At the PBE level, the (112̄0) Si₂CGe surface [P3m1] (d_slab = 8.7 Å) shows a mean nearest-neighbour distance of 2.014 Å, a separation of the film's two opposite outermost atomic planes of 8.403 Å and a smallest interatomic separation of 1.825 Å.
At the WC level, a phosphorus substitutional on sulfur (next to 1 Zn) in Y₄MgZnS₈ [F4̄3m] (doped with 12.5% phosphorus) shows a net magnetic moment of the simulation cell (spin only) of 0.914 μB and a maximum spin magnetic moment on a single atom of 0.226 μB.
According to HSE06@PBE, NaBiSSe [R3m] has a calculated bandgap of 1.93 eV.
According to GLLB-SC, a sheet of BN [P6̄m2] (4 layers thick) has an electron effective mass of 0.55 m_e.
At the PBE+D3(BJ) level, a sheet of ordered Ga₀.₅Al₀.₅Te [P3m1] (thickness 1 layer) (remark: doubtful) shows an electron affinity (EA) of 3.23 eV.
According to PBEsol, a neutral Hf-on-Sn antisite (site 2 of 2) in HfSnO4 [Cm] (36-atom cell, from the pure elements) (remark: doubtful) has a formation energy of -5.62 eV.
According to LDA, a sheet of ordered Sn₀.₇₅Ge₀.₂₅O [P2₁] (2 layers thick) (remark: doubtful) has an electron affinity (EA) of 3.17 eV.
According to HSE03, a mercury substitutional on gold in RbAu [Pm3̄m] (substitution level 1/16) (remark: doubtful) has a net magnetic moment of the simulation cell (spin only) of 1 μB.
At the HSE06@PBE level, a sheet of Sb₂S₃ [R3̄m] (thickness 1 layer) shows an ionization potential of 6.03 eV.
At the PBE level, FeTeS [Pmn21] shows an incompressibility of 114 GPa.
At the PBEsol level, Mg2ZnHgSTe3 [Pmm2] shows an aggregate compressional wave velocity VP of 3.515 km s⁻¹, a shear sound speed (polycrystalline) of 1.724 km s⁻¹ and a θD from elastic constants of 186.9 K.
At the PET-OMat-S (machine-learned potential) level, a bismuth substitutional on lead (site 1 of 2) in Pb₃CdSe₄ [R3̄m] (substitution level 1/12) shows a ΔE_sub of 0.58 eV.